DFT results

ωB97M-V/C-PCM//B3LYP-D4 predicts that the aqueous cleavage of the Si-O bond of Si(CH3)3-OSi(OH)3 (a cluster model of a silylated oxide or low-k film) by H2O2 (keeping its O-O bond) (microsolvated by 3 extra waters, 1 mol/L etchant, associative route) (remark: this method missed its lab check) has a relative Gibbs energy of the pre-reactive complex (25 °C, separated reactants as zero) of 19.2 kJ mol⁻¹, a ΔG(separated reactants → intermediate adduct) at 25 °C of 152.8 kJ mol⁻¹ and a relative free energy of the product complex (PC) at 25 °C, with the sum of the isolated reactants set to zero of 38.5 kJ mol⁻¹. ωB97M-V/SMD//B3LYP-D4 gives the Si–H bond-breaking reaction of the model silicon cluster SiH(SiH3)2-H with OH⁻ in water (microsolvated by 2 extra waters, 1 mol/L etchant, associative route) (remark: this method missed its lab check) a relative Gibbs energy of the pre-reactive complex (25 °C, separated reactants as zero) of 30.7 kJ mol⁻¹, a ΔG of TS1 for Si-O bond formation at 25 °C with respect to the separate reactants of 36.4 kJ mol⁻¹, a ΔG of the first intermediate (adduct) vs. separated reactants at 25 °C of 21.8 kJ mol⁻¹, a Gibbs free energy of the second intermediate (bond cleaved, new group on the central atom) relative to the separated reactants at 25 °C of 47.1 kJ mol⁻¹ and a relative free energy of the product complex (PC) at 25 °C, with the sum of the isolated reactants set to zero of -61.3 kJ mol⁻¹. r2SCAN-D4/SMD//B3LYP-D4 predicts that the splitting of the silicon model compound Si(SiH3)2(OH)-SiH3 at the Si-Si bond by the F⁻ anion in water (1 further explicit water, etchant at 1 mol/L, associative path) (remark: this method missed its lab check; with so few waters the separated reactants lie too high, so the etchant seems too reactive) has a relative Gibbs energy of the pre-reactive complex (25 °C, separated reactants as zero) of -18.9 kJ mol⁻¹, a ΔG of TS1 for Si-F bond formation at 25 °C with respect to the separate reactants of 1.7 kJ mol⁻¹, a ΔG of the first intermediate (adduct) vs. separated reactants at 25 °C of -1.2 kJ mol⁻¹, a Gibbs free energy of TS2 (Si–Si bond cleavage) relative to the separated reactants at 25 °C of 20.3 kJ mol⁻¹, a Gibbs free energy of the second intermediate (bond cleaved, new group on the central atom) relative to the separated reactants at 25 °C of 8.9 kJ mol⁻¹ and a relative free energy of the product complex (PC) at 25 °C, with the sum of the isolated reactants set to zero of -81.0 kJ mol⁻¹. PBE0-D3(BJ)/SMD//B3LYP-D4 gives the aqueous oxidation of the Si-H bond of Si-H at a corner of a ten-atom cage cut from silicon and capped with H, as on a (111) face (a cluster model of silicon) by H2O2 (3 further explicit waters, etchant at 1 mol/L, multistep oxidation) (remark: this method missed its lab check) a relative Gibbs energy of the pre-reactive complex (25 °C, separated reactants as zero) of 26.3 kJ mol⁻¹, a ΔG(separated reactants → intermediate adduct) at 25 °C of 100.5 kJ mol⁻¹, a G(TS2) − G(separated reactants) at 25 °C (TS2: H–O formation, Si–H and O–O cleavage) of 132.9 kJ mol⁻¹ and a relative free energy of the product complex (PC) at 25 °C, with the sum of the isolated reactants set to zero of -379.3 kJ mol⁻¹. ωB97M-V/C-PCM//B3LYP-D4 gives the aqueous cleavage of the Ga-O bond of [Ga(OH)3-OSi(OH)3]⁻ (a cluster model of a silicate of Ga) by HF with H3O⁺ (3 additional explicit water molecules, 1 M preassociated etchant, incoming ligand binds to the metal first) (remark: this method missed its lab check; includes the metal's uptake of water; the metal may hold too few waters; forms with a further bridge, which can be much lower, were left out) a relative Gibbs energy of the pre-reactive complex (25 °C, separated reactants as zero) of -57.2 kJ mol⁻¹, a ΔG of TS1 for Ga-F bond formation at 25 °C with respect to the separate reactants of -29.9 kJ mol⁻¹, a ΔG(INT1) at 25 °C relative to separated reactants (scissile bond intact, incoming non-water ligand coordinated to the metal) of -86.5 kJ mol⁻¹, a Gibbs free energy change from the isolated reactants to the second transition state (hydrogen transfer) at 25 °C of -66.8 kJ mol⁻¹, a Gibbs free energy of the second intermediate (bond intact, new non-water ligand on the metal) relative to the separated reactants at 25 °C of -69.9 kJ mol⁻¹ and a G(TS3, Ga-O breaking) − ΣG(isolated reactants) at 25 °C of -54.4 kJ mol⁻¹. LC-ωPBE-D3(BJ)/SMD//B3LYP-D4 gives the aqueous SiF3-SnH3 + HF reaction (Si–Sn cleavage, SiGeSn cluster model) (microsolvated by 3 extra waters, 1 mol/L etchant, associative route) (remark: this method missed its lab check) a relative Gibbs energy of the pre-reactive complex (25 °C, separated reactants as zero) of 30.9 kJ mol⁻¹, a ΔG‡(TS1) relative to separated reactants (Si–F formation + 2 H transfers, 25 °C) of 36.0 kJ mol⁻¹, a ΔG of the first intermediate (adduct) vs. separated reactants at 25 °C of 5.2 kJ mol⁻¹, a free energy of the second transition state (Si–Sn bond breaking) relative to the isolated reactants at 25 °C of 81.8 kJ mol⁻¹, a Gibbs free energy of the second intermediate (bond cleaved, new group on the central atom) relative to the separated reactants at 25 °C of 77.9 kJ mol⁻¹ and a ΔG(INT3) vs. separated reactants (bond broken, new group on the center, 25 °C) of 68.4 kJ mol⁻¹. PBE0-D3(BJ)/SMD//B3LYP-D4 predicts that aqueous Si–O scission in a Si(OSiH3)2F-OSiH3 cluster used to model SiO2 (H2O as the attacking species, H2PO4⁻ as the assisting anion) (microsolvated by 3 extra waters, 1 mol/L etchant, associative route) (remark: this method missed its lab check) has a relative Gibbs energy of the pre-reactive complex (25 °C, separated reactants as zero) of 26.9 kJ mol⁻¹, a ΔG of TS1 for Si-O bond formation at 25 °C with respect to the separate reactants of 50.8 kJ mol⁻¹, a ΔG of the first intermediate (adduct) vs. separated reactants at 25 °C of 40.5 kJ mol⁻¹, a Gibbs free energy change from the isolated reactants to the second transition state (hydrogen transfer) at 25 °C of 40.5 kJ mol⁻¹, a relative Gibbs energy of the adduct INT2 (25 °C, separated reactants as zero) of 36.6 kJ mol⁻¹ and a relative free energy ΔG of the adduct INT3 at 25 °C with the separated reactants as reference of 47.1 kJ mol⁻¹. LC-ωPBE-D3(BJ)/SMD//B3LYP-D4 predicts that Ge-H bond breaking in GeH3-H (etch species: OH⁻, solvent: water) (microsolvated by 3 extra waters, 1 mol/L etchant, associative route) (remark: this method missed its lab check) has a relative Gibbs energy of the pre-reactive complex (25 °C, separated reactants as zero) of 29.9 kJ mol⁻¹, a ΔG of the first intermediate (adduct) vs. separated reactants at 25 °C of 110.9 kJ mol⁻¹, a Gibbs free energy of the second intermediate (bond cleaved, new group on the central atom) relative to the separated reactants at 25 °C of 116.2 kJ mol⁻¹, a Gibbs energy ΔG of transition state 3 (hydrogen transfer step) with respect to infinitely separated reactants at 25 °C of 118.6 kJ mol⁻¹ and a relative free energy of the product complex (PC) at 25 °C, with the sum of the isolated reactants set to zero of 20.1 kJ mol⁻¹. PBE0-D3(BJ)/SMD//B3LYP-D4 predicts that the aqueous cleavage of the Si-F bond of Si(OSiH3)3-F (a cluster model of fluorinated SiO2) by acid hydrolysis with H3O⁺ (microsolvated by 3 extra waters, 1 mol/L etchant, associative route) (remark: this method missed its lab check; probably too high, as the hydronium must stay beside the bond) has a relative Gibbs energy of the pre-reactive complex (25 °C, separated reactants as zero) of 44.9 kJ mol⁻¹, a ΔG of TS1 for Si-O bond formation at 25 °C with respect to the separate reactants of 82.9 kJ mol⁻¹, a ΔG(separated reactants → intermediate adduct) at 25 °C of 78.0 kJ mol⁻¹, a ΔG(separated reactants → TS2) for Si–F bond cleavage with 2 transfers of H at 25 °C of 109.4 kJ mol⁻¹ and a relative free energy of the product complex (PC) at 25 °C, with the sum of the isolated reactants set to zero of 61.0 kJ mol⁻¹. LC-ωPBE-D3(BJ)/SMD//B3LYP-D4 gives HF-facilitated water attack on cluster-modeled SiGe (Si(GeH3)(OH)2-GeH3) with Si-Ge bond rupture in an aqueous medium (extra explicit H2O: 3, etchant: 1 mol/L, pathway: direct, no adduct) (remark: this method missed its lab check) a relative Gibbs energy of the pre-reactive complex (25 °C, separated reactants as zero) of 24.2 kJ mol⁻¹, a G(TS1) − G(separated reactants) at 25 °C (forming Si–O and breaking Si–Ge with H transfer) of 100.0 kJ mol⁻¹, a Gibbs energy with respect to the infinitely separated reactants of the intermediate with the bond cleaved and a new group attached to the centre at 25 °C of 90.9 kJ mol⁻¹ and a relative free energy of the product complex (PC) at 25 °C, with the sum of the isolated reactants set to zero of -64.7 kJ mol⁻¹. ωB97M-V/C-PCM//B3LYP-D4 gives the oxidation of the Si–Si bond in the silicon cluster model Si(SiH3)(OH)2-SiH3 by HO2⁻ in aqueous solution (reactants plus 3 explicit H2O, etchant conc. 1 M, multistep oxidative route) (remark: this method missed its lab check) a relative Gibbs energy of the pre-reactive complex (25 °C, separated reactants as zero) of -21.2 kJ mol⁻¹, a ΔG of TS1 for Si-O bond formation at 25 °C with respect to the separate reactants of 9.2 kJ mol⁻¹, a ΔG(separated reactants → intermediate adduct) at 25 °C of -10.5 kJ mol⁻¹, a G_rel of TS2 (Si–O formation, Si–Si and O–O scission, 3 × H transfer, 25 °C, zero at isolated reactants) of 2.0 kJ mol⁻¹ and a relative free energy of the product complex (PC) at 25 °C, with the sum of the isolated reactants set to zero of -569.2 kJ mol⁻¹. LC-ωPBE-D3(BJ)/SMD//B3LYP-D4 gives H2SO5-induced Si–C bond oxidation in aqueous medium for a cluster mimicking low-k SiOC:H (Si(OSiH3)3-CH3) (3 extra waters included explicitly, relative to the preassociated etchant at 1 M, multistep oxidation path) (remark: this method missed its lab check) a relative Gibbs energy of the pre-reactive complex (25 °C, separated reactants as zero) of 28.6 kJ mol⁻¹, a ΔG‡(TS1) relative to separated reactants (Si–O formation + 2 H transfers, 25 °C) of 112.1 kJ mol⁻¹, a ΔG(separated reactants → intermediate adduct) at 25 °C of 109.7 kJ mol⁻¹, a Gibbs energy of the second transition state relative to the separated reactants (C-O forms, Si-C breaks, O-O breaks and H transfer, 25 °C) of 191.6 kJ/mol and a relative free energy of the product complex (PC) at 25 °C, with the sum of the isolated reactants set to zero of -320.4 kJ mol⁻¹. DLPNO-CCSD(T)/CBS//B3LYP-D4 plus ωB97M-V/SMD solvation gives the reaction Si(SiH3)2(OH)-SiH3 + H2O (Si-Si cleavage, aqueous, Si cluster model) (no further explicit waters, etchant at 1 mol/L, direct path with no adduct) (remark: this method missed its lab check; a structure keeps a stray imaginary mode) a relative Gibbs energy of the pre-reactive complex (25 °C, separated reactants as zero) of 8.9 kJ mol⁻¹. LC-ωPBE-D3(BJ)/SMD//B3LYP-D4 predicts that the Si–N bond-breaking step in wet etching of silicon nitride by aqueous F⁻ (Si(NH2)-NH at one corner of a Si4(NH)6 cage cluster, H at the others) (microsolvated by 3 extra waters, 1 mol/L etchant, associative route) (remark: this method missed its lab check) has a relative Gibbs energy of the pre-reactive complex (25 °C, separated reactants as zero) of 30.3 kJ mol⁻¹, a ΔG of TS1 for Si-F bond formation at 25 °C with respect to the separate reactants of 57.1 kJ mol⁻¹, a ΔG of the first intermediate (adduct) vs. separated reactants at 25 °C of 40.6 kJ mol⁻¹, a Gibbs free energy change from the isolated reactants to the second transition state (hydrogen transfer) at 25 °C of 52.5 kJ mol⁻¹, a relative Gibbs energy of the adduct INT2 (25 °C, separated reactants as zero) of 46.9 kJ mol⁻¹ and a relative free energy ΔG of the adduct INT3 at 25 °C with the separated reactants as reference of 43.9 kJ mol⁻¹. ωB97M-V/SMD//B3LYP-D4 gives the reaction of the F⁻ anion with the silicon nitride model compound Si(NHSiH3)F2-NHSiH3 to break the Si–N bond under aqueous conditions (microsolvated by 3 extra waters, 1 mol/L etchant, associative route) (remark: this method missed its lab check) a relative Gibbs energy of the pre-reactive complex (25 °C, separated reactants as zero) of 24.8 kJ mol⁻¹, a ΔG at 25 °C from the separated reactants to the first transition state (Si–O bond formation with hydrogen transfer) of 50.6 kJ mol⁻¹, a ΔG of the first intermediate (adduct) vs. separated reactants at 25 °C of 20.9 kJ mol⁻¹, a G(TS2, 2 H transfers) − G(separated reactants) at 25 °C of 50.1 kJ mol⁻¹, a relative Gibbs energy of the adduct INT2 (25 °C, separated reactants as zero) of 9.8 kJ mol⁻¹ and a G_rel of the 3rd TS (Si-F bond-forming step, T = 25 °C, zero at separated reactants) of 46.6 kJ mol⁻¹. r2SCAN-D4/SMD//B3LYP-D4 gives the aqueous cleavage of the In-O bond of In(OH)2(H2O)-OSn(OH)3 (a cluster model of an oxide of In, Ga, Zn or Sn, such as IGZO or ITO) by H2O2 (keeping its O-O bond) (microsolvated by 3 extra waters, 1 mol/L etchant, metal binds the entering ligand first) (remark: this method missed its lab check; includes the metal's uptake of water; the metal may hold too few waters; forms with a further bridge, which can be much lower, were left out) a relative Gibbs energy of the pre-reactive complex (25 °C, separated reactants as zero) of -76.3 kJ mol⁻¹, a ΔG of TS1 for In-O bond formation at 25 °C with respect to the separate reactants of -69.3 kJ mol⁻¹, a ΔG(INT1) at 25 °C relative to separated reactants (scissile bond intact, incoming non-water ligand coordinated to the metal) of -85.1 kJ mol⁻¹, a G(TS2, 2 H transfers) − G(separated reactants) at 25 °C of -86.1 kJ mol⁻¹, a Gibbs free energy of the second intermediate (bond intact, new non-water ligand on the metal) relative to the separated reactants at 25 °C of -88.5 kJ mol⁻¹ and a G(TS3, In-O breaking) − ΣG(isolated reactants) at 25 °C of -53.4 kJ mol⁻¹. ωB97M-V/C-PCM//B3LYP-D4 gives the wet chemical oxidation of the Ga-P bond in GaP (cluster model GaCl2(H2O)-PH2) by aqueous Br2 (reactants plus 3 explicit H2O, etchant conc. 1 M, multistep oxidative route) (remark: this method missed its lab check; includes the metal's uptake of water; the metal may hold too few waters) a relative Gibbs energy of the pre-reactive complex (25 °C, separated reactants as zero) of -3.6 kJ mol⁻¹, a Gibbs energy of the first transition state relative to the separated reactants (P-Br forms and Br-Br breaks, 25 °C) of 29.0 kJ/mol, a Gibbs energy of the intermediate relative to the separated reactants (with the bond whole and no new group other than water on the metal after the oxidant has split, 25 °C) of -149.8 kJ/mol and a relative free energy of the product complex (PC) at 25 °C, with the sum of the isolated reactants set to zero of -242.6 kJ mol⁻¹. LC-ωPBE-D3(BJ)/SMD//B3LYP-D4 gives the splitting of the germanium model compound Ge(OH)3-GeH3 at the Ge-Ge bond by the HF2⁻ anion in water (microsolvated by 3 extra waters, 1 mol/L etchant, associative route) (remark: this method missed its lab check) a relative Gibbs energy of the pre-reactive complex (25 °C, separated reactants as zero) of 20.7 kJ mol⁻¹, a ΔG of TS1 for Ge-F bond formation at 25 °C with respect to the separate reactants of 48.1 kJ mol⁻¹, a ΔG of the first intermediate (adduct) vs. separated reactants at 25 °C of 40.8 kJ mol⁻¹, a Gibbs free energy of TS2 (Ge–Ge bond cleavage) relative to the separated reactants at 25 °C of 156.8 kJ mol⁻¹, a Gibbs free energy of the second intermediate (bond cleaved, new group on the central atom) relative to the separated reactants at 25 °C of 149.8 kJ mol⁻¹ and a Gibbs energy ΔG of transition state 3 (hydrogen transfer step) with respect to infinitely separated reactants at 25 °C of 143.4 kJ mol⁻¹. ωB97M-V/C-PCM//B3LYP-D4 gives the aqueous cleavage of the Si-C bond of Si(CH3)3-CH3 (a cluster model of a low-k organosilicate) by F⁻ (3 further explicit waters, etchant at 1 mol/L, direct path with no adduct) (remark: this method missed its lab check) a relative Gibbs energy of the pre-reactive complex (25 °C, separated reactants as zero) of 41.0 kJ mol⁻¹, a Gibbs energy of the transition state relative to the separated reactants (Si-F forms, Si-C breaks and 2 H transfers, 25 °C) of 193.9 kJ/mol and a relative free energy of the product complex (PC) at 25 °C, with the sum of the isolated reactants set to zero of 7.1 kJ mol⁻¹. LC-ωPBE-D3(BJ)/SMD//B3LYP-D4 gives the scission of the Si-N bond of SiH(OH)2-NHSiH3 (a Si3N4 model cluster) by HF2⁻ in aqueous solution (microsolvated by 3 extra waters, 1 mol/L etchant, associative route) (remark: this method missed its lab check) a relative Gibbs energy of the pre-reactive complex (25 °C, separated reactants as zero) of 18.2 kJ mol⁻¹, a ΔG of TS1 for Si-F bond formation at 25 °C with respect to the separate reactants of 50.4 kJ mol⁻¹, a ΔG of the first intermediate (adduct) vs. separated reactants at 25 °C of 34.9 kJ mol⁻¹, a G(TS2, 2 H transfers) − G(separated reactants) at 25 °C of 58.3 kJ mol⁻¹, a relative Gibbs energy of the adduct INT2 (25 °C, separated reactants as zero) of 0.9 kJ mol⁻¹ and a relative free energy of the product complex (PC) at 25 °C, with the sum of the isolated reactants set to zero of -16.5 kJ mol⁻¹. ωB97M-V/C-PCM//B3LYP-D4 gives the aqueous cleavage of the Ga-N bond of Ga(OH)2(H2O)-NHGa(OH)2(H2O) (a cluster model of GaN) by H2O2 (keeping its O-O bond) (3 further explicit waters, etchant at 1 mol/L, a path on which the metal first binds the new group) (remark: this method missed its lab check; includes the metal's uptake of water; the metal may hold too few waters; forms with a further bridge, which can be much lower, were left out) a relative Gibbs energy of the pre-reactive complex (25 °C, separated reactants as zero) of -2.2 kJ mol⁻¹, a ΔG at 25 °C from the separated reactants to the first transition state (Ga–O bond formation with hydrogen transfer) of 26.9 kJ mol⁻¹, a ΔG(separated reactants → intermediate) at 25 °C, with the bond still intact and a new ligand other than water on the metal of 2.5 kJ mol⁻¹, a free energy of the second transition state (Ga–N bond breaking) relative to the isolated reactants at 25 °C of 55.5 kJ mol⁻¹ and a relative free energy of the product complex (PC) at 25 °C, with the sum of the isolated reactants set to zero of -14.2 kJ mol⁻¹. DLPNO-CCSD(T)/CBS//B3LYP-D4 plus ωB97M-V/SMD solvation gives Si-F bond scission by NH3 in the halogen-etched Si model cluster Si(SiH3)3-F in water (microsolvated by 3 extra waters, 1 mol/L etchant, associative route) (remark: this method missed its lab check) a relative Gibbs energy of the pre-reactive complex (25 °C, separated reactants as zero) of 33.2 kJ mol⁻¹, a ΔG of TS1 for Si-N bond formation at 25 °C with respect to the separate reactants of 49.6 kJ mol⁻¹, a ΔG(separated reactants → intermediate adduct) at 25 °C of 32.9 kJ mol⁻¹, a free energy of the second transition state (Si–F bond breaking) relative to the isolated reactants at 25 °C of 88.7 kJ mol⁻¹ and a relative free energy of the product complex (PC) at 25 °C, with the sum of the isolated reactants set to zero of 64.2 kJ mol⁻¹. PBE0-D3(BJ)/SMD//B3LYP-D4 gives Si–O bond cleavage in Si(OSiH3)(OH)2-OSiH3 (SiO2 cluster model) by OH⁻ and N(CH3)4⁺ in aqueous solution (1 M pre-complexed etchant, +3 explicit H2O, associative route) (remark: this method missed its lab check) a relative Gibbs energy of the pre-reactive complex (25 °C, separated reactants as zero) of -27.6 kJ mol⁻¹, a ΔG at 25 °C from the separated reactants to the first transition state (Si–O bond formation with hydrogen transfer) of 35.6 kJ mol⁻¹, a ΔG(separated reactants → intermediate adduct) at 25 °C of 4.7 kJ mol⁻¹, a free energy of the second transition state (Si–O bond breaking) relative to the isolated reactants at 25 °C of 27.7 kJ mol⁻¹ and a relative free energy of the product complex (PC) at 25 °C, with the sum of the isolated reactants set to zero of -28.0 kJ mol⁻¹. ωB97M-V/SMD//B3LYP-D4 predicts that Ga(OH)2(H2O)–OGa(OH)2(H2O) + H2O (aqueous Ga–O cleavage, Ga2O3 cluster model) (3 extra explicit H2O, pure water, hydrolysis reaction) (remark: this method missed its lab check; includes the metal's uptake of water; the metal may hold too few waters; forms with a further bridge, which can be much lower, were left out) has a relative Gibbs energy of the pre-reactive complex (25 °C, separated reactants as zero) of -4.9 kJ mol⁻¹, a Gibbs energy of activation Δ‡G from separated reactants (gallium–oxygen bond cleavage, T = 25 °C) of 26.4 kJ mol⁻¹ and a relative free energy of the product complex (PC) at 25 °C, with the sum of the isolated reactants set to zero of 4.5 kJ mol⁻¹. LC-ωPBE-D3(BJ)/SMD//B3LYP-D4 predicts that the aqueous cleavage of the Si-Ge bond of SiF3-GeH3 (a cluster model of SiGe) by OH⁻ (3 further explicit waters, etchant at 1 mol/L, associative path) (remark: this method missed its lab check) has a relative Gibbs energy of the pre-reactive complex (25 °C, separated reactants as zero) of 34.7 kJ mol⁻¹, a ΔG of the first intermediate (adduct) vs. separated reactants at 25 °C of 17.5 kJ mol⁻¹, a relative Gibbs energy of the adduct INT2 (25 °C, separated reactants as zero) of -66.5 kJ mol⁻¹, a G(TS3, Si-Ge breaking) − ΣG(isolated reactants) at 25 °C of 8.5 kJ mol⁻¹, a ΔG(INT3) vs. separated reactants (bond broken, new group on the center, 25 °C) of -12.7 kJ mol⁻¹ and a Gibbs energy of the fourth intermediate relative to the separated reactants (with the bond broken and a new group on the center, 25 °C) of -19.1 kJ/mol. r2SCAN-D4/SMD//B3LYP-D4 gives the aqueous cleavage of the Si-C bond of Si(OH)3-CH2NH2 (a cluster model of a low-k film, as made or after a plasma) by acid hydrolysis with H3O⁺ (microsolvated by 3 extra waters, 1 mol/L etchant, associative route) (remark: this method missed its lab check) a relative Gibbs energy of the pre-reactive complex (25 °C, separated reactants as zero) of -46.6 kJ mol⁻¹, a ΔG of TS1 for Si-O bond formation at 25 °C with respect to the separate reactants of -3.8 kJ mol⁻¹, a ΔG(separated reactants → intermediate adduct) at 25 °C of -5.4 kJ mol⁻¹, a ΔG(TS2) vs. separated reactants (Si–C scission, 2 H transfers, 25 °C) of 105.1 kJ mol⁻¹ and a relative free energy of the product complex (PC) at 25 °C, with the sum of the isolated reactants set to zero of -157.8 kJ mol⁻¹. r2SCAN-D4/SMD//B3LYP-D4 gives the aqueous-phase reaction of HF with SiF3-SiH3 (Si cluster model) that breaks the Si-Si bond (microsolvated by 3 extra waters, 1 mol/L etchant, associative route) (remark: this method missed its lab check) a relative Gibbs energy of the pre-reactive complex (25 °C, separated reactants as zero) of 22.1 kJ mol⁻¹, a ΔG‡(TS1) relative to separated reactants (Si–F formation + 2 H transfers, 25 °C) of 22.9 kJ mol⁻¹, a ΔG(separated reactants → intermediate adduct) at 25 °C of 4.1 kJ mol⁻¹, a Gibbs energy of the second transition state relative to the separated reactants (Si-O forms, Si-Si breaks and H transfer, 25 °C) of 94.1 kJ/mol and a relative free energy of the product complex (PC) at 25 °C, with the sum of the isolated reactants set to zero of -104.0 kJ mol⁻¹. LC-ωPBE-D3(BJ)/SMD//B3LYP-D4 predicts that peracetic acid oxidation of the Si–H bond of the Si model cluster Si(SiH3)2(OH)–H in aqueous solution (reactants plus 3 explicit H2O, etchant conc. 1 M, multistep oxidative route) (remark: this method missed its lab check) has a relative Gibbs energy of the pre-reactive complex (25 °C, separated reactants as zero) of 15.3 kJ mol⁻¹, a ΔG of TS1 for Si-O bond formation at 25 °C with respect to the separate reactants of 86.1 kJ mol⁻¹, a ΔG of the first intermediate (adduct) vs. separated reactants at 25 °C of 70.2 kJ mol⁻¹, a G(TS2, 2 H transfers) − G(separated reactants) at 25 °C of 68.6 kJ mol⁻¹, a relative Gibbs energy of the adduct INT2 (25 °C, separated reactants as zero) of 35.4 kJ mol⁻¹ and a Gibbs energy of the third transition state relative to the separated reactants (H-O forms, Si-H breaks, O-O breaks and 3 H transfers, 25 °C) of 113.4 kJ/mol. ωB97M-V/C-PCM//B3LYP-D4 gives the aqueous cleavage of the Ge-H bond of GeH2(GeH3)-H (a cluster model of germanium) by water (3 further explicit waters, in pure water, direct path with no adduct) (remark: this method missed its lab check) a relative Gibbs energy of the pre-reactive complex (25 °C, separated reactants as zero) of 33.4 kJ mol⁻¹, a G(TS) − ΣG(isolated reactants) at 25 °C for Ge–O formation and Ge–H scission with transfer of 4 H of 200.4 kJ mol⁻¹ and a relative free energy of the product complex (PC) at 25 °C, with the sum of the isolated reactants set to zero of 27.4 kJ mol⁻¹. LC-ωPBE-D3(BJ)/SMD//B3LYP-D4 gives the aqueous cleavage of the Si-N bond of Si(OH)3-NHSiF3 (a cluster model of silicon nitride) by HF2⁻ (3 further explicit waters, etchant at 1 mol/L, associative path) (remark: this method missed its lab check) a relative Gibbs energy of the pre-reactive complex (25 °C, separated reactants as zero) of 9.3 kJ mol⁻¹, a ΔG at 25 °C from the separated reactants to the first transition state (Si–F bond formation with hydrogen transfer) of 78.2 kJ mol⁻¹, a ΔG of the first intermediate (adduct) vs. separated reactants at 25 °C of 17.9 kJ mol⁻¹, a G(TS2, 2 H transfers) − G(separated reactants) at 25 °C of 30.6 kJ mol⁻¹, a relative Gibbs energy of the adduct INT2 (25 °C, separated reactants as zero) of 19.4 kJ mol⁻¹ and a TS3 Gibbs energy vs. free reactants (2 H transfers, 25 °C) of 48.7 kJ mol⁻¹. PBE0-D3(BJ)/SMD//B3LYP-D4 predicts that Si–O bond hydrolysis of the low-k SiCOH model cluster Si(CH3)(OH)2-OSiH3 in liquid water (3 additional explicit water molecules, pure water, associative mechanism) (remark: this method missed its lab check) has a relative Gibbs energy of the pre-reactive complex (25 °C, separated reactants as zero) of 6.0 kJ mol⁻¹, a ΔG(separated reactants → intermediate adduct) at 25 °C of 102.9 kJ mol⁻¹ and a relative free energy of the product complex (PC) at 25 °C, with the sum of the isolated reactants set to zero of 19.8 kJ mol⁻¹. ωB97M-V/C-PCM//B3LYP-D4 predicts that the aqueous reaction Hf(OH)3-OSi(OH)3 + F⁻ (Hf–O cleavage, Hf silicate cluster model) (microsolvated by 3 extra waters, 1 mol/L etchant, metal binds the entering ligand first) (remark: this method missed its lab check; includes the metal's uptake of water; the metal may hold too few waters; forms with a further bridge, which can be much lower, were left out) has a relative Gibbs energy of the pre-reactive complex (25 °C, separated reactants as zero) of -40.2 kJ mol⁻¹, a ΔG of TS1 for Hf-F bond formation at 25 °C with respect to the separate reactants of -20.4 kJ mol⁻¹, a ΔG(INT1) at 25 °C relative to separated reactants (scissile bond intact, incoming non-water ligand coordinated to the metal) of -113.2 kJ mol⁻¹, a G(TS2, 2 H transfers) − G(separated reactants) at 25 °C of -73.6 kJ mol⁻¹, a Gibbs free energy of the second intermediate (bond intact, new non-water ligand on the metal) relative to the separated reactants at 25 °C of -84.3 kJ mol⁻¹ and a G(TS3, Hf-O breaking) − ΣG(isolated reactants) at 25 °C of -51.9 kJ mol⁻¹.